Computed values

At the r2SCAN+rVV10 level, Li adatom on a free-standing 1H-MoS2 monolayer with a nearest-neighbour S divacancy in the top layer (where it lands from above) (remark: this method missed its lab check) shows an atom height above the monolayer mid-plane of 2.45 Å. At the r²SCAN level, an O atom (bonded to 1 In and 2 Ga; 3.18 Å from the defect) at interstitial H (charge +1; as a hydroxyl; nearest metals Ga at 2.4 Å, In at 2.7 Å, Ga at 2.8 Å, In at 2.9 Å and In at 3.1 Å) in indium gallium oxide (amorphous, 1 In per 1 Ga) (remark: not checked against measurements; a learned potential made the glass; includes a lasting rearrangement of the glass; without the cell's charged background, about 0.2 eV higher per unit of positive charge; with the core hole its sign may differ) shows an initial-state contribution to the O 1s binding energy shift from the average over O atoms in the defect-free film of 0.25 eV and an initial-state O 1s core-level shift (CLS) from the same atom's binding energy in the pristine structure of 0.30 eV. At the PBE0-D3(BJ) level, the gas-phase reaction MoO2(tBu-amd)2 + H2 → MoO2H(tBu-amd) + HtBu-amd (tBu-amd: N,N'-di-tert-butylacetamidinato) (remark: not checked against measurements) shows a one-step barrier height in enthalpy at 298 K with respect to the free reactants of 130.9 kJ/mol and an activation entropy ΔS‡ at 298 K and 1 bar, elementary step, referenced to the isolated reactants of -131 J/(mol K). At the scalar-relativistic Hartree-Fock level, an isolated pair of neutral Ti and Sn atoms (lowest electronic state found, relative to the separate atoms) (remark: not checked against measurements) shows a pair interaction energy at an interatomic distance of 0.6 Å of 1046.0 eV, a pair interaction energy at an interatomic distance of 0.7 Å of 605.3 eV, a pair interaction energy at an interatomic distance of 0.8 Å of 374.1 eV, a pair interaction energy at an interatomic distance of 0.9 Å of 243.8 eV, a pair interaction energy at an interatomic distance of 1 Å of 164.8 eV and a pair interaction energy at an interatomic distance of 1.1 Å of 113.3 eV. At the LDA level, wurtzite Zn0.67Mg0.33O with Hf on 2.08% of the cation sites and compensating vacancies on 2.08% of the cation sites (stress-free, one quasi-random Zn30Mg16HfO48 cell) (remark: not checked against measurements) shows an ε11^S (static, ⊥ c) of 7.64 and an ε33^S (static) of 9.98. At the vdW-DF2 level, MoO2Cl2 on clean RuAl(110) (coverage 1.00 per nm², intact) (remark: partly dissociated, with a bond stretched by over 18%; at best metastable, as a reacted form is lower in r2SCAN+rVV10) shows a shortest bond length between an Mo atom of the adsorbate and an Ru atom of the surface of 2.69 Å. According to rev-vdW-DF2, the reaction Mo((CH3)3CN)2(N(CH3)2)(NH2)* → Mo((CH3)3CN)2(NH2)* + N(CH3)2* on Mo/N-terminated β-Mo2N(001) (remark: this method puts whole depositions too far uphill; the program warned about an electronic state) has a reaction energy at infinite separation of the adsorbed species of 0.66 eV. According to r2SCAN+rVV10 with HSE06 band edges, Cr_Cd in hexagonal cadmium selenide (remark: a charge may not be stable; this method missed its lab check) has a maximum stable charge state of 2 e. At the DD-r2SCAN level, a Tc atom occupying a Hf lattice site in monoclinic HfO₂ (minimum-energy configuration at every charge state) (remark: the supercell may bias an open shell's anisotropy; not checked against measurements) shows a formation energy shift per percent of tensile biaxial (001) strain, q = +1, at EF = EV of 114 meV/% and a strain coefficient of the formation energy for uniaxial stress along [100], tension positive, charge state q = +1, EF = VBM of 66 meV/%. According to ωB97M-V//ωB97X-D3(BJ), the gas-phase protolysis Si(CH3)3(N(CH3)2) + HCOOH → Si(CH3)3(OCHO) + HN(CH3)2 (remark: this method missed its lab check on activation energies) has a Δ‡H at 298 K (singlet PES, referenced to separated reactants) of 5.8 kJ/mol. At the r2SCAN on r2SCAN+rVV10 geometries level, reacted 1,3-dimethylimidazol-2-ylidene (turned into C5H9N2 (with H from the slab, with no bond to the surface)) on Ru(0001) surface with a monolayer of hydrogen adsorbed at fcc hollow sites (coverage 0.99 per nm²) (remark: other products may be lower) shows a work function after adsorption of 2.36 eV. At the r2SCAN+rVV10 level, the etch step (*Si)2(*SiF)Si• + CF3I(g) → (*Si)2(*SiF)SiI + CF3(g) (the dangling bond taking I from CF3I) on dimerized Si(100)-(2×1) with one terminal Si-F bond per dimer atom (1.18 nm² cell) shows a change in outward dipole moment per cell after the reaction step and removal of any gaseous product, relative to the surface before the step of 0.04 e Å.